DFT results

When ZrK2F6 in No. 189 is calculated with GGA-PBEsol, the incompressibility is 55 GPa. When CuGeF4 in No. 15 (at 3 GPa) is calculated with GGA-PBEsol, the net spin moment is 0.17 μB/atom. We ran r2SCAN+rVV10 on a two-dimensional structure of Mo2S2SeTe (+2.4% biaxial strain in its plane) and found that its electron effective mass m* is 0.45 m_e. We ran r²SCAN on Al7P4Sb3 in R3 and found that its calculated bandgap is 1.56 eV. We ran r²SCAN on NiPd3Ti2Ge3 in No. 38 (-1.5% biaxial strain in the (001) plane) and found that its average DOS within approximately ±0.2 eV of the Fermi level is 0.852 states/eV per atom, its strain energy per atom is 5.311 meV per atom and its average in-plane stress (tensile positive) is -3.678 GPa. We ran r²SCAN on Ti8AgAuAl6 in I4/mmm and found that its V/N is 16.2 A^3/atom. When FeNiSb2O8 in No. 65 is calculated with r²SCAN, the mass density is 6.329 g cm⁻³, the average nearest-neighbour interatomic distance is 1.941 Å, the lattice parameter along the a axis is 6.340 Å, the cell length b is 6.539 Å, the c is 6.151 Å and the average Fe-site bond length (6 nearest neighbors) is 1.914 Å. We ran r²SCAN on Ta2NbW2V4 in C2/m and found that its mass density is 12.20 g cm⁻³, its average nearest-neighbour interatomic distance is 2.654 Å, its lattice parameter along the a axis is 13.41 Å, its cell length b is 3.138 Å, its c is 6.998 Å and its angle between the a and c axes of the conventional cell is 108.4 deg. We ran HSE06+D3 on Sc6S2Se2Te5 in No. 12 (at 1 GPa) (remark: doubtful: the result may have an error that comes from the set-up or the analysis) and found that its first-shell Sc bond distance (max.) is 2.963 Å. We ran r²SCAN on Sn7Nb10 in No. 162 (on the lattice of Nb10Pb7) and found that its average nearest-neighbour interatomic distance is 2.882 Å and its d_avg (Sn site to first-shell neighbours) is 3.131 Å. When C4Cl6Ge2O4Ru in No. 14 is calculated with HSE06+D3, the calculated bandgap is 4.39 eV. We ran r²SCAN on TiSe in No. 194 (on the lattice of TiPo) and found that its average nearest-neighbour interatomic distance is 2.888 Å and its average Se-site bond length (6 nearest neighbors) is 2.888 Å.